DFT results

PET-OMat-S (machine-learned potential) predicts that B6 P1 (#166) has a lowest zone-centre optic mode frequency (negative when imaginary) of 331.9 cm⁻¹.

MACE-MPA-0 (machine-learned potential) predicts that Ge1 Ir1 Ni1 Si1 (#6) has a lowest zone-centre optic mode frequency (negative when imaginary) of 89.46 cm⁻¹.

SevenNet-0 (machine-learned potential) gives ordered MgHf₀.₅Ti₀.₅O₃ (#225) a lowest zone-centre optic mode frequency (negative when imaginary) of -298.6 cm⁻¹.

GGA-PBEsol predicts that SnS2 (Fd-3m) (-1% uniaxial strain along [110]) has a lowest zone-centre optic mode frequency (negative when imaginary) of 56.43 cm⁻¹.

revPBE+D3(BJ) gives cubic LaAlO₃ (#221) (+2% biaxial strain parallel to (001)) a lowest zone-centre optic mode frequency (negative when imaginary) of 152.1 cm⁻¹.

PET-OMat-S (machine-learned potential) predicts that a nanosheet of Cd1 Ge1 I4 has a lowest zone-centre optic mode frequency (negative when imaginary) of 37.32 cm⁻¹.

In the lab, unstrained Al2O3 (corundum, R-3c) shows a size of the birefringence of 0.008 (ruby and sapphire varieties). In the lab, unstrained Al2O3 (phase not stated) shows an electronic permittivity of 3.1 (square of refractive index) and a refractive index of 1.75 (293 K). GGA-PBE gives Al2O3 (R3m) (+2.4% uniaxial strain along [0001]) a lowest zone-centre optic mode frequency (negative when imaginary) of 188.1 cm⁻¹, a one-third of the trace of the high-frequency dielectric tensor of 3.292, a long-wavelength refractive index n∞ averaged over polarisation directions of 1.814 and a refractive index difference ne − no of -0.022.

GGA-PBEsol predicts that Au2 Li1 N1 (#123) has a lowest zone-centre optic mode frequency (negative when imaginary) of -97.71 cm⁻¹.